Computed values

r2SCAN+rVV10 run on monoclinic YICl₂ [C2/m, no. 12] finished: Y 4d orbital occupancy per atom = 1.6, I 5p orbital occupancy per atom = 5.3, occupied I 5p band centre relative to the VBM = -0.73 eV, Cl 3p orbital occupancy per atom = 5.4, occupied Cl 3p band centre relative to the VBM = -2.34 eV
r2SCAN+rVV10 run on rhombohedral CaHgBr₂ (calcium mercury bromide) [R3̄m, no. 166] finished: Hg 5d orbital occupancy per atom = 10, occupied Hg 5d band centre relative to the VBM = -4.14 eV, Br 4p orbital occupancy per atom = 5.7, occupied Br 4p band centre relative to the VBM = -2.82 eV
r2SCAN+U run on Sr2NpTiO6 [C2/m] finished: O 2p orbital occupancy per atom = 5.0, occupied O 2p band centre relative to the VBM = -3.31 eV
DFT-r2SCAN run on monoclinic Eu(BF₄)₂ [C2/m, no. 12] finished: F 2p orbital occupancy per atom = 5.1, occupied F 2p band centre relative to the VBM = -8.20 eV
r2SCAN+U run on InRhPuO6 [P-31c] finished: Pu 6d orbital occupancy per atom = 1.5, occupied Pu 6d band centre relative to the VBM = -4.59 eV, Pu 5f orbital occupancy per atom = 4.7, occupied Pu 5f band centre relative to the VBM = -2.32 eV, O 2p orbital occupancy per atom = 4.7, occupied O 2p band centre relative to the VBM = -3.59 eV
DFT-r2SCAN run on tetragonal intermetallic Y₄AgAl₃ [P4/mmm, no. 123] finished: Y 4d orbital occupancy per atom = 2.2, E_F-referenced center of mass of the occupied Y 4d partial DOS = -2.05 eV, Ag 4d orbital occupancy per atom = 9.7, E_F-referenced center of mass of the occupied Ag 4d partial DOS = -5.14 eV, Al 3p orbital occupancy per atom = 2.2, E_F-referenced center of mass of the occupied Al 3p partial DOS = -2.19 eV
DFT-r2SCAN run on tetragonal intermetallic Hf₃Fe₂Pd [P4/mmm, no. 123] finished: Hf 5d orbital occupancy per atom = 3.1, E_F-referenced center of mass of the occupied Hf 5d partial DOS = -2.47 eV, Fe 3d orbital occupancy per atom = 6.9, E_F-referenced center of mass of the occupied Fe 3d partial DOS = -1.73 eV, Pd 4d orbital occupancy per atom = 9.2, E_F-referenced center of mass of the occupied Pd 4d partial DOS = -4.12 eV
DFT-r2SCAN run on monoclinic intermetallic Ag₂Au₃Al₂ [C2/m, no. 12] finished: Ag 4d orbital occupancy per atom = 9.8, E_F-referenced center of mass of the occupied Ag 4d partial DOS = -5.10 eV, Au 5d orbital occupancy per atom = 9.7, E_F-referenced center of mass of the occupied Au 5d partial DOS = -5.26 eV, Al 3p orbital occupancy per atom = 2.6, E_F-referenced center of mass of the occupied Al 3p partial DOS = -4.10 eV
DFT-r2SCAN run on orthorhombic Ce₂NpN₄ (cerium neptunium nitride) [Pbam, no. 55] finished: Ce 5d orbital occupancy per atom = 1.5, E_F-referenced center of mass of the occupied Ce 5d partial DOS = -3.43 eV, Ce 4f orbital occupancy per atom = 1.0, E_F-referenced center of mass of the occupied Ce 4f partial DOS = -0.98 eV, Np 6d orbital occupancy per atom = 1.8, E_F-referenced center of mass of the occupied Np 6d partial DOS = -3.84 eV
r2SCAN+U run on CuCoF4 [Cmmm] finished: Cu 3d orbital occupancy per atom = 9.1, occupied Cu 3d band centre relative to the VBM = -2.40 eV, Co 3d orbital occupancy per atom = 7.1, occupied Co 3d band centre relative to the VBM = -2.94 eV, F 2p orbital occupancy per atom = 5.7, occupied F 2p band centre relative to the VBM = -4.88 eV
r2SCAN+rVV10 run on Li2TlI2Br [P-4m2] finished: Tl 6s orbital occupancy per atom = 2.0, occupied Tl 6s band centre relative to the VBM = -3.92 eV, Tl 6p orbital occupancy per atom = 0.9, I 5p orbital occupancy per atom = 5.5, occupied I 5p band centre relative to the VBM = -1.17 eV, Br 4p orbital occupancy per atom = 5.7
r2SCAN+U run on orthorhombic Ba₂Sr₆MnTi₇O₂₄ [Cmm2, no. 35] finished: Ba 5p orbital occupancy per atom = 5.9, occupied Ba 5p band centre relative to the VBM = -10.04 eV, Mn 3d orbital occupancy per atom = 4.8, occupied Mn 3d band centre relative to the VBM = -4.09 eV, Ti 3d orbital occupancy per atom = 1.9, occupied Ti 3d band centre relative to the VBM = -3.30 eV
r2SCAN+rVV10 run on triclinic C₂₃H₁₈Ag₂N₁₂ [P1, no. 1] finished: Ag 4d orbital occupancy per atom = 9.8, occupied Ag 4d band centre relative to the VBM = -1.74 eV, C 2p orbital occupancy per atom = 2.6, occupied C 2p band centre relative to the VBM = -5.50 eV, N 2p orbital occupancy per atom = 3.5, occupied N 2p band centre relative to the VBM = -4.17 eV
r2SCAN+rVV10 run on CdIrCl6 [C2] finished: Cd 4d orbital occupancy per atom = 10, E_F-referenced center of mass of the occupied Cd 4d partial DOS = -7.40 eV, Ir 5d orbital occupancy per atom = 7.1, E_F-referenced center of mass of the occupied Ir 5d partial DOS = -3.01 eV, Cl 3p orbital occupancy per atom = 5.4, E_F-referenced center of mass of the occupied Cl 3p partial DOS = -2.70 eV
r2SCAN+rVV10 run on triclinic C₂₁H₄₄LiN₃Si₂ [P1, no. 1] finished: Si 3p orbital occupancy per atom = 1.4, occupied Si 3p band centre relative to the VBM = -3.13 eV, C 2p orbital occupancy per atom = 3.1, occupied C 2p band centre relative to the VBM = -5.21 eV, N 2p orbital occupancy per atom = 3.9, occupied N 2p band centre relative to the VBM = -3.54 eV
DFT-r2SCAN run on monoclinic intermetallic Y₃NiPd [C2/m, no. 12] finished: Y 4d orbital occupancy per atom = 2.0, E_F-referenced center of mass of the occupied Y 4d partial DOS = -1.74 eV, Ni 3d orbital occupancy per atom = 8.9, E_F-referenced center of mass of the occupied Ni 3d partial DOS = -2.04 eV, Pd 4d orbital occupancy per atom = 9.3, E_F-referenced center of mass of the occupied Pd 4d partial DOS = -3.52 eV